{"formula": "otherwise H-covered Si(001) with a (2×1) reconstruction", "case": "reaction SiH3CH3(g) → SiH2CH3* + H* (dissociative adsorption) at the two atoms of one dimer (bare Si and bare Si), 2.36 nm² cell", "xc": "r2SCAN+rVV10", "length of the new Si-Si bond in the product [Å]": 2.35, "length of the new H-Si bond in the product [Å]": 1.49}